First-principles data

formula; space group; system; theory; remark; result
second transition state in the aqueous oxidation of the Si-H bond of Si(SiH3)2(OH)-H (a cluster model of silicon) by H2O2 with NH3; -; "3 further explicit waters, etchant at 1 mol/L, its parts already together, multistep oxidation; at this point: H-O forms, Si-H breaks and O-O breaks"; B3LYP-D4/C-PCM; -; "Si–H distance to the leaving group 1.574 Å; imag. freq. (abs. value) 577 1/cm"
Al on Si's site near the interface of nitrided SiO2 on the polar faces of 4H-SiC; -; 0.5 Å into the 4H-SiC from interface 1, the Si face, (0001), of 4H-SiC against nitrided SiO2; TASK; "one site in one model; one charge is only metastable; the same calculation in HSE06 missed its lab check"; ε(0/-1) − E_VBM, 4H-SiC -0.02 eV
AlN(10-10) fully covered with Al–NH2 and N–H groups (one adsorbate per top-layer Al or N); -; band of the antisymmetric N-H stretch of weakly hydrogen-bonded NH2 bonded to Al (2 modes per cell) at the reacting site before the step N-H* + N-Hf(NH2)3* → (N)2Hf(NH2)2* + NH3 (earlier: HfCl4 binds at N-H and loses Cl as HCl, then NH3 replaces the grafted group's Cl with NH2, releasing HCl (three times)), supercell cross-section 0.9 nm²; r2SCAN+rVV10; rough for a hydrogen-bonded group; anharmonic wavenumber ν̃_anh (Morse approximation) 3406 1/cm
aluminum (100) (clean starting surface, added fluorine coverage 25.1 nm⁻²); -; recoil ejection of F from the surface, F recoil perpendicular to and away from the surface, outermost site, 2 F–Al surface bonds, cell area 1.27 nm², 0 K; PBEsol on r2SCAN geometries; the same calculation in r2SCAN missed its lab check on differences between elements' cohesive energies; ΔE for removal of neutral F to infinity (all atoms frozen) 8.03 eV
α-Al2O3; R-3c, no. 167; C_Al center, overall spin moment 1 μB when the defect charge is 0, 0 μB when it is -1; DFT (r2SCAN); "it has rearranged away from the named sites; from an extrapolated curve; such barriers missed their lab check, and real ones can be far lower"; hole capture barrier Eb (classical, CCD, initial charge state q = -1) 0.47 eV
Ru; P6_3/mmc, no. 194; Ta randomly substituted for Ru, 12.0 defects per 100 lattice sites; LDA on PBEsol geometries; -; Fermi-level DOS per atom 0.81 states/(eV atom)
single Sn atom on freestanding monolayer 1H-MoSe2 with an O_Se substitutional defect in the upper face; -; at the energy maximum along the penetration reaction coordinate; r2SCAN+rVV10; -; ΔE_def(sheet) 6.47 eV
RuCp2 adsorbed on bare Cu(110); -; 0.93 intact molecules per nm²; r2SCAN+rVV10; "this method missed its lab check; partly dissociated, with a bond stretched by over 18%"; binding energy to the surface (negative if bound) -1.13 eV
reaction Al(CH3CH(CH2)CH3)3* → Al(CH3CH(CH2)CH3)2* + CH3CH(CH2)CH3* on Al/Cu-terminated θ-CuAl2(101); -; -; RPBE//rev-vdW-DF2; this method puts whole depositions too far uphill; ΔrE for separately adsorbed species -0.77 eV
the aqueous cleavage of the Si-N bond of Si(OH)2F-NHSiH3 (a cluster model of silicon nitride) by H2F3⁻; -; 3 further explicit waters, etchant at 1 mol/L, an alternative to the lowest path found, associative path; ωB97M-V/C-PCM//B3LYP-D4; "this method missed its lab check; ωB97M-V's Si-N barriers are far below those from measured etch rates"; overall free-energy barrier ΔG‡ (25 °C, largest climb from the reactants or any earlier minimum) 55.6 kJ/mol
gas-phase dissociative electron attachment e⁻ + Mn(EtCp)(OH) → Mn(EtCp)⁻ + OH; -; -; r2SCAN-D4//ωB97X-D3(BJ); not checked against measurements; thermodynamic threshold energy at 0 K 3.72 eV
amorphous InGaZnO4 with 6.9 OH per nm²; -; "surface O atom (bonded to Ga and 2 In; 3.2 Å below the adsorbate-free surface's top heavy atom) beside the adsorbed product of the step O-H* + O-ZnEt* → (O)2Zn* + C2H6 (earlier: ZnEt2 binds at O-H and loses Et as C2H6), coverage 0.86 per nm²"; HSE06 ΔSCF on r2SCAN+rVV10 geometries; "its lab check passed, but had no case like this; one small patch, and a learned potential made the glass; the surface is metastable, as it has a lower form; the product may have lower forms"; "O 1s binding energy (referenced to the vacuum level of the adsorbate-free surface, calibrated to one measured line) 534.29 eV; O 1s chemical shift referenced to the substrate's own O 1s line -0.25 eV"